Relaxed structures from a DFT study of interstitial Cu at the 90° Shockley partial in Ge (Fd-3m)

They can include metastable forms and reference structures, such as a clean host or a free molecule. Learned potentials proposed many of the starting structures, and made any amorphous part.

The defect in the dipole's cell (CuGe576, charge -1), relaxed in r2SCAN:
577
Lattice="19.6666 -19.7399 -0.006 21.9507 19.7399 -0.0039 0 0 16.0607" pbc="T T T"
Ge 17.193 -13.561 0.033
Ge 24.109 -13.559 0.036
Ge 19.503 -12.738 0.029
Ge 26.375 -12.688 0.029
Ge 12.459 -10.277 0.026
Ge 7.799 -6.946 0.048
Ge 10.131 -6.042 0.044
Ge 32.095 6.094 0.032
Ge 34.44 6.959 0.035
Ge 27.411 9.457 -0.004
Ge 29.752 10.289 0.024
Ge 15.833 12.71 0.032
Ge 22.712 12.746 0.032
Ge 18.108 13.563 0.036
Ge 25.024 13.568 0.042
Ge 21.943 -16.856 0.088
Ge 17.292 -16.025 0.068
Ge 10.12 -3.519 0.067
Ge 33.174 -3.02 0.094
Ge 5.28 -2.869 0.106
Cu 33.18 1.53 0.134
Ge 36.931 2.877 0.076
Ge 9.041 3.03 0.114
Ge 4.544 3.728 0.093
Ge 18.018 16.011 0.085
Ge 24.924 16.029 0.083
Ge 20.285 16.865 0.087
Ge 39.657 -0.41 0.153
Ge 2.596 0.422 0.182
Ge 37.308 0.42 0.201
Ge 4.948 -0.408 0.256
Ge 32.556 -0.692 0.549
Ge 9.49 0.652 0.542
Ge 11.861 0.67 1.493
Ge 30.277 -0.662 1.684
Ge 16.442 -0.414 1.77
Ge 18.8 0.414 1.839
Ge 25.723 0.418 1.813
Ge 29.776 -10.22 1.944
Ge 32.083 -7.081 1.946
Ge 20.663 -6.162 1.948
Ge 27.51 -6.2 1.934
Ge 27.558 -3.769 1.903
Ge 20.769 -3.7 1.911
Ge 13.728 -3.629 1.898
Ge 29.856 -3.049 1.899
Ge 16.13 -2.863 1.896
Ge 23.1 -2.86 1.907
Ge 23.371 -0.406 1.858
Ge 19.094 2.867 1.896
Ge 26.051 2.867 1.908
Ge 12.307 3.051 1.865
Ge 28.447 3.642 1.918
Ge 21.426 3.708 1.91
Ge 14.619 3.758 1.881
Ge 14.678 6.198 1.924
Ge 21.54 6.17 1.948
Ge 16.978 7.003 1.946
Ge 10.122 7.105 1.941
Ge 12.433 10.245 1.95
Ge 20.666 -13.566 2.044
Ge 16.012 -12.737 2.038
Ge 22.956 -12.736 2.037
Ge 15.978 -10.267 2.004
Ge 22.913 -10.283 1.995
Ge 18.305 -9.451 1.994
Ge 11.289 -9.423 2.036
Ge 25.202 -9.442 1.986
Ge 18.335 -6.987 1.954
Ge 25.215 -7.001 1.95
Ge 11.304 -6.913 2.04
Ge 34.354 -6.23 2.04
Ge 13.662 -6.114 1.956
Ge 28.534 6.124 1.966
Ge 7.853 6.258 2.049
Ge 30.898 6.918 2.038
Ge 23.871 6.997 1.958
Ge 16.998 9.449 1.986
Ge 30.919 9.43 2.032
Ge 23.906 9.462 1.996
Ge 19.292 10.285 1.996
Ge 26.236 10.281 2.009
Ge 19.254 12.739 2.039
Ge 26.213 12.754 2.044
Ge 21.547 13.571 2.046
Ge 18.485 -16.853 2.087
Ge 20.774 -16.022 2.086
Ge 13.69 -13.573 2.061
Ge 6.588 -6.146 2.061
Ge 34.298 -3.798 2.1
Ge 6.511 -3.67 2.1
Ge 36.534 -2.893 2.09
Ge 8.829 -2.768 2.114
Ge 5.692 2.896 2.112
Ge 35.751 3.699 2.095
Ge 7.913 3.827 2.109
Ge 21.444 16.027 2.089
Ge 23.735 16.857 2.099
Ge 1.484 -0.418 2.182
Ge 36.179 -0.443 2.205
Ge 40.756 0.425 2.164
Ge 33.456 2.793 2.159
Ge 6.056 0.444 2.288
Ge 33.803 0.288 2.447
Ge 8.435 -0.324 2.478
Ge 12.928 -0.31 3.576
Ge 29.184 0.308 3.697
Ge 26.813 -0.421 3.813
Ge 15.324 0.426 3.752
Ge 28.625 -7.026 3.943
Ge 30.939 -6.316 3.945
Ge 30.937 -3.916 3.917
Ge 17.277 -3.7 3.911
Ge 24.204 -3.694 3.922
Ge 19.636 -2.875 3.915
Ge 26.518 -2.872 3.904
Ge 12.559 -2.761 3.897
Ge 19.912 -0.419 3.858
Ge 22.259 0.426 3.87
Ge 29.601 2.755 3.914
Ge 15.667 2.873 3.88
Ge 22.553 2.88 3.917
Ge 17.984 3.699 3.907
Ge 24.912 3.706 3.922
Ge 11.259 3.936 3.897
Ge 18.09 6.158 3.949
Ge 11.263 6.337 3.936
Ge 13.578 7.041 3.937
Ge 19.502 -12.738 4.046
Ge 26.374 -12.69 4.045
Ge 12.453 -10.286 4.042
Ge 19.464 -10.276 4.007
Ge 26.339 -10.257 3.998
Ge 14.794 -9.451 4.007
Ge 21.773 -9.449 3.998
Ge 28.628 -9.443 3.955
Ge 14.823 -6.966 3.968
Ge 21.8 -6.989 3.962
Ge 17.176 -6.166 3.956
Ge 24.108 -6.152 3.954
Ge 32.074 6.034 4.047
Ge 25.024 6.173 3.962
Ge 20.401 6.995 3.96
Ge 27.378 6.976 3.978
Ge 13.579 9.46 3.958
Ge 20.434 9.455 3.999
Ge 27.411 9.458 4.013
Ge 15.868 10.273 3.998
Ge 22.745 10.284 4.008
Ge 29.752 10.289 4.04
Ge 15.832 12.708 4.046
Ge 22.712 12.746 4.047
Ge 21.941 -16.857 4.103
Ge 17.306 -16.023 4.093
Ge 17.192 -13.562 4.053
Ge 24.108 -13.56 4.051
Ge 7.8 -6.946 4.063
Ge 10.131 -6.042 4.059
Ge 10.122 -3.519 4.082
Ge 33.155 -2.991 4.113
Ge 5.28 -2.869 4.12
Ge 36.954 2.875 4.111
Ge 9.042 3.03 4.128
Ge 32.052 3.504 4.07
Ge 4.543 3.727 4.109
Ge 34.407 6.949 4.055
Ge 18.103 13.569 4.051
Ge 25.025 13.567 4.057
Ge 18.007 16.021 4.1
Ge 24.925 16.028 4.098
Ge 20.277 16.865 4.102
Ge 39.631 -0.413 4.172
Ge 2.596 0.422 4.196
Ge 37.271 0.408 4.21
Ge 4.949 -0.408 4.27
Ge 32.643 -0.613 4.51
Ge 9.493 0.652 4.556
Ge 11.863 0.67 5.507
Ge 30.315 -0.642 5.611
Ge 16.441 -0.414 5.787
Ge 25.718 0.421 5.837
Ge 27.522 -6.187 5.947
Ge 20.766 -3.703 5.929
Ge 27.578 -3.75 5.916
Ge 13.728 -3.629 5.913
Ge 29.886 -3.032 5.905
Ge 16.129 -2.864 5.912
Ge 23.096 -2.861 5.926
Ge 23.368 -0.407 5.878
Ge 18.797 0.415 5.859
Ge 19.091 2.867 5.912
Ge 26.059 2.869 5.924
Ge 12.307 3.052 5.88
Ge 28.463 3.639 5.934
Ge 21.424 3.708 5.927
Ge 14.619 3.758 5.896
Ge 14.678 6.198 5.94
Ge 15.971 -10.274 6.019
Ge 22.918 -10.278 6.011
Ge 29.777 -10.222 5.959
Ge 18.3 -9.456 6.009
Ge 25.207 -9.435 6.002
Ge 32.084 -7.084 5.96
Ge 18.331 -6.991 5.97
Ge 25.224 -6.992 5.966
Ge 20.659 -6.164 5.965
Ge 13.661 -6.115 5.971
Ge 28.539 6.123 5.981
Ge 21.54 6.17 5.964
Ge 30.902 6.914 6.045
Ge 16.978 7.002 5.961
Ge 23.87 6.998 5.974
Ge 10.123 7.104 5.956
Ge 16.999 9.448 6
Ge 30.919 9.426 6.046
Ge 23.906 9.463 6.011
Ge 12.433 10.242 5.965
Ge 19.291 10.286 6.01
Ge 26.236 10.282 6.024
Ge 18.493 -16.851 6.107
Ge 20.781 -16.019 6.105
Ge 13.672 -13.591 6.069
Ge 20.668 -13.563 6.059
Ge 15.997 -12.747 6.052
Ge 22.959 -12.732 6.053
Ge 11.287 -9.424 6.051
Ge 11.303 -6.913 6.055
Ge 34.354 -6.233 6.053
Ge 6.588 -6.144 6.075
Ge 34.29 -3.801 6.103
Ge 6.512 -3.67 6.113
Ge 36.52 -2.884 6.106
Ge 8.83 -2.768 6.128
Ge 33.38 2.759 6.098
Ge 5.694 2.896 6.126
Ge 35.697 3.674 6.093
Ge 7.914 3.826 6.124
Ge 7.853 6.257 6.064
Ge 19.253 12.742 6.051
Ge 26.214 12.754 6.059
Ge 21.547 13.572 6.059
Ge 21.443 16.028 6.101
Ge 23.735 16.857 6.113
Ge 1.483 -0.418 6.194
Ge 36.156 -0.431 6.243
Ge 40.753 0.425 6.172
Ge 6.062 0.445 6.3
Ge 33.765 0.315 6.445
Ge 8.438 -0.324 6.492
Ge 12.926 -0.31 7.591
Ge 29.251 0.313 7.681
Ge 26.857 -0.415 7.815
Ge 15.322 0.427 7.768
Ge 30.947 -3.91 7.931
Ge 17.277 -3.699 7.927
Ge 24.214 -3.689 7.935
Ge 19.634 -2.875 7.932
Ge 26.531 -2.863 7.917
Ge 12.558 -2.76 7.912
Ge 19.912 -0.419 7.875
Ge 22.26 0.426 7.889
Ge 29.634 2.766 7.929
Ge 15.666 2.873 7.896
Ge 22.554 2.881 7.931
Ge 17.982 3.7 7.922
Ge 24.914 3.707 7.935
Ge 11.259 3.935 7.913
Ge 19.464 -10.276 8.021
Ge 26.342 -10.253 8.013
Ge 14.793 -9.45 8.022
Ge 21.774 -9.447 8.013
Ge 28.631 -9.439 7.97
Ge 14.823 -6.965 7.983
Ge 21.803 -6.987 7.977
Ge 28.631 -7.02 7.958
Ge 30.945 -6.311 7.958
Ge 17.175 -6.166 7.972
Ge 24.113 -6.147 7.969
Ge 18.089 6.159 7.964
Ge 25.025 6.173 7.977
Ge 11.263 6.337 7.952
Ge 13.578 7.041 7.953
Ge 20.401 6.995 7.975
Ge 27.379 6.974 7.992
Ge 13.579 9.461 7.974
Ge 20.434 9.455 8.012
Ge 27.412 9.458 8.027
Ge 15.869 10.272 8.012
Ge 22.745 10.284 8.023
Ge 21.95 -16.855 8.117
Ge 17.292 -16.022 8.101
Ge 17.189 -13.561 8.065
Ge 24.112 -13.557 8.066
Ge 19.5 -12.737 8.059
Ge 26.377 -12.686 8.06
Ge 12.454 -10.285 8.056
Ge 7.8 -6.944 8.076
Ge 10.131 -6.041 8.074
Ge 10.121 -3.518 8.097
Ge 33.171 -3.003 8.129
Ge 5.282 -2.87 8.134
Ge 36.934 2.875 8.111
Ge 9.042 3.029 8.144
Ge 32.083 3.52 8.066
Ge 4.55 3.73 8.124
Ge 32.075 6.043 8.063
Ge 34.407 6.95 8.066
Ge 29.751 10.292 8.051
Ge 15.834 12.706 8.058
Ge 22.714 12.745 8.06
Ge 18.104 13.571 8.063
Ge 25.026 13.567 8.071
Ge 18.006 16.023 8.109
Ge 24.927 16.028 8.111
Ge 20.278 16.865 8.115
Ge 39.642 -0.411 8.183
Ge 2.607 0.424 8.202
Ge 37.285 0.415 8.225
Ge 4.955 -0.408 8.281
Ge 32.721 -0.621 8.547
Ge 9.491 0.652 8.572
Ge 11.862 0.67 9.524
Ge 30.363 -0.635 9.612
Ge 16.439 -0.413 9.802
Ge 25.75 0.419 9.846
Ge 20.771 -3.7 9.942
Ge 27.592 -3.738 9.93
Ge 13.727 -3.628 9.928
Ge 29.905 -3.022 9.92
Ge 16.128 -2.863 9.927
Ge 23.103 -2.858 9.939
Ge 23.389 -0.405 9.888
Ge 18.795 0.415 9.873
Ge 19.091 2.868 9.926
Ge 26.063 2.869 9.934
Ge 12.307 3.051 9.896
Ge 28.465 3.638 9.939
Ge 21.422 3.709 9.94
Ge 14.619 3.758 9.912
Ge 15.973 -10.271 10.033
Ge 22.921 -10.274 10.025
Ge 29.778 -10.219 9.975
Ge 18.302 -9.453 10.024
Ge 25.211 -9.43 10.016
Ge 32.085 -7.077 9.977
Ge 18.334 -6.988 9.984
Ge 25.231 -6.985 9.98
Ge 20.663 -6.162 9.979
Ge 27.53 -6.177 9.962
Ge 13.661 -6.113 9.986
Ge 28.541 6.122 9.994
Ge 14.678 6.198 9.955
Ge 21.54 6.171 9.979
Ge 16.978 7.003 9.977
Ge 23.87 6.999 9.989
Ge 10.123 7.106 9.972
Ge 16.999 9.449 10.016
Ge 23.906 9.463 10.026
Ge 12.433 10.247 9.981
Ge 19.293 10.285 10.023
Ge 26.236 10.282 10.039
Ge 18.494 -16.847 10.111
Ge 20.782 -16.016 10.113
Ge 13.676 -13.585 10.08
Ge 20.672 -13.56 10.072
Ge 16.001 -12.744 10.067
Ge 22.963 -12.729 10.067
Ge 11.287 -9.421 10.064
Ge 11.303 -6.911 10.069
Ge 34.359 -6.235 10.066
Ge 6.588 -6.145 10.09
Ge 34.302 -3.806 10.121
Ge 6.511 -3.67 10.129
Ge 36.532 -2.885 10.123
Ge 8.829 -2.768 10.144
Ge 33.387 2.772 10.1
Ge 5.694 2.896 10.143
Ge 35.704 3.681 10.107
Ge 7.914 3.827 10.14
Ge 7.854 6.259 10.079
Ge 30.9 6.927 10.055
Ge 30.918 9.435 10.058
Ge 19.256 12.739 10.062
Ge 26.213 12.754 10.074
Ge 21.549 13.57 10.073
Ge 21.448 16.026 10.112
Ge 23.739 16.856 10.124
Ge 1.5 -0.417 10.199
Ge 40.781 0.432 10.171
Ge 36.194 -0.429 10.26
Ge 6.058 0.444 10.316
Ge 8.436 -0.325 10.508
Ge 33.819 0.34 10.474
Ge 12.926 -0.31 11.607
Ge 29.294 0.298 11.718
Ge 26.885 -0.414 11.829
Ge 15.321 0.427 11.783
Ge 17.278 -3.698 11.941
Ge 24.22 -3.686 11.949
Ge 19.636 -2.874 11.944
Ge 26.539 -2.859 11.932
Ge 12.557 -2.761 11.927
Ge 19.917 -0.419 11.886
Ge 22.268 0.425 11.897
Ge 29.618 2.762 11.938
Ge 15.667 2.873 11.911
Ge 22.553 2.881 11.942
Ge 17.984 3.7 11.938
Ge 24.91 3.706 11.943
Ge 11.259 3.936 11.928
Ge 19.468 -10.272 12.036
Ge 26.343 -10.251 12.028
Ge 14.795 -9.448 12.036
Ge 21.778 -9.444 12.028
Ge 28.632 -9.434 11.985
Ge 14.824 -6.963 11.998
Ge 21.807 -6.984 11.991
Ge 28.633 -7.015 11.974
Ge 30.946 -6.3 11.975
Ge 17.177 -6.164 11.986
Ge 24.116 -6.144 11.983
Ge 30.957 -3.896 11.954
Ge 32.054 3.538 12.039
Ge 18.089 6.159 11.979
Ge 25.025 6.172 11.991
Ge 11.264 6.338 11.967
Ge 13.578 7.043 11.968
Ge 20.401 6.996 11.99
Ge 27.38 6.974 12.005
Ge 13.579 9.462 11.989
Ge 20.434 9.456 12.028
Ge 27.412 9.458 12.042
Ge 15.869 10.274 12.029
Ge 22.745 10.285 12.038
Ge 21.943 -16.855 12.132
Ge 17.307 -16.015 12.111
Ge 17.199 -13.555 12.077
Ge 24.111 -13.557 12.081
Ge 19.507 -12.733 12.073
Ge 26.376 -12.685 12.075
Ge 12.455 -10.281 12.069
Ge 7.799 -6.945 12.093
Ge 10.131 -6.041 12.09
Ge 10.12 -3.519 12.113
Ge 33.184 -2.989 12.138
Ge 5.281 -2.869 12.15
Ge 36.954 2.886 12.118
Ge 4.545 3.73 12.138
Ge 32.075 6.055 12.067
Ge 34.411 6.956 12.078
Ge 29.751 10.291 12.067
Ge 15.835 12.71 12.076
Ge 22.713 12.746 12.076
Ge 18.11 13.563 12.075
Ge 25.025 13.568 12.087
Ge 18.021 16.011 12.117
Ge 24.925 16.028 12.127
Ge 20.289 16.863 12.126
Ge 39.689 -0.41 12.179
Ge 2.599 0.424 12.222
Ge 37.358 0.431 12.208
Ge 9.042 3.03 12.16
Ge 4.95 -0.408 12.299
Ge 32.704 -0.604 12.531
Ge 9.489 0.652 12.588
Ge 11.861 0.67 13.539
Ge 30.385 -0.608 13.699
Ge 16.441 -0.413 13.815
Ge 27.597 -3.732 13.948
Ge 13.728 -3.628 13.944
Ge 29.909 -3.003 13.941
Ge 16.129 -2.863 13.942
Ge 23.39 -0.407 13.899
Ge 18.798 0.415 13.885
Ge 25.751 0.412 13.854
Ge 19.093 2.867 13.941
Ge 26.05 2.864 13.943
Ge 12.307 3.051 13.911
Ge 28.443 3.635 13.945
Ge 14.619 3.758 13.927
Ge 15.98 -10.263 14.047
Ge 22.921 -10.274 14.04
Ge 29.778 -10.218 13.989
Ge 18.307 -9.448 14.038
Ge 25.211 -9.429 14.031
Ge 32.085 -7.074 13.992
Ge 18.336 -6.985 13.998
Ge 25.231 -6.984 13.996
Ge 20.664 -6.16 13.993
Ge 27.53 -6.173 13.978
Ge 13.662 -6.114 14.001
Ge 20.772 -3.699 13.955
Ge 23.103 -2.859 13.951
Ge 33.424 2.812 14.023
Ge 21.426 3.709 13.955
Ge 28.537 6.119 14.01
Ge 14.678 6.198 13.97
Ge 21.54 6.171 13.993
Ge 16.978 7.003 13.992
Ge 23.87 6.998 14.003
Ge 10.123 7.107 13.986
Ge 16.999 9.449 14.032
Ge 23.906 9.463 14.041
Ge 12.435 10.25 13.995
Ge 19.293 10.285 14.04
Ge 18.49 -16.849 14.13
Ge 20.779 -16.018 14.132
Ge 13.694 -13.567 14.088
Ge 20.67 -13.561 14.088
Ge 16.015 -12.733 14.079
Ge 22.961 -12.729 14.082
Ge 11.289 -9.423 14.08
Ge 11.304 -6.912 14.085
Ge 34.359 -6.227 14.085
Ge 6.588 -6.145 14.106
Ge 34.31 -3.793 14.129
Ge 6.51 -3.67 14.146
Ge 36.556 -2.905 14.131
Ge 35.73 3.706 14.112
Ge 7.854 6.259 14.094
Ge 30.9 6.921 14.066
Ge 30.919 9.432 14.076
Ge 26.236 10.281 14.054
Ge 19.255 12.739 14.081
Ge 26.213 12.754 14.089
Ge 21.548 13.571 14.09
Ge 21.447 16.027 14.131
Ge 23.737 16.857 14.142
Ge 8.828 -2.768 14.159
Ge 1.491 -0.417 14.223
Ge 36.312 -0.449 14.227
Ge 40.768 0.429 14.201
Ge 5.692 2.896 14.158
Ge 7.913 3.827 14.155
Ge 33.984 0.317 14.346
Ge 6.056 0.444 14.333
Ge 8.434 -0.324 14.524
Ge 12.926 -0.31 15.622
Ge 29.246 0.306 15.76
Ge 15.323 0.426 15.798
Ge 26.528 -2.864 15.948
Ge 12.558 -2.761 15.942
Ge 19.917 -0.419 15.899
Ge 26.853 -0.415 15.857
Ge 22.266 0.425 15.908
Ge 15.668 2.873 15.926
Ge 11.258 3.936 15.943
Ge 26.34 -10.254 16.043
Ge 21.775 -9.448 16.043
Ge 28.629 -9.439 15.999
Ge 14.825 -6.962 16.013
Ge 21.803 -6.987 16.006
Ge 28.627 -7.021 15.989
Ge 30.94 -6.309 15.992
Ge 17.178 -6.164 16.001
Ge 24.111 -6.148 15.998
Ge 30.938 -3.907 15.972
Ge 17.279 -3.698 15.956
Ge 24.213 -3.69 15.963
Ge 19.638 -2.874 15.959
Ge 29.578 2.774 15.953
Ge 22.555 2.88 15.96
Ge 31.995 3.592 16.023
Ge 17.985 3.699 15.952
Ge 24.914 3.704 15.961
Ge 18.09 6.159 15.994
Ge 25.024 6.171 16.006
Ge 11.263 6.338 15.982
Ge 13.577 7.042 15.982
Ge 20.401 6.996 16.006
Ge 27.378 6.973 16.02
Ge 13.579 9.462 16.003
Ge 20.434 9.456 16.044
Ge 15.868 10.275 16.044
Ge 19.465 -10.275 16.051
Ge 14.8 -9.446 16.052
Ge 22.745 10.284 16.054
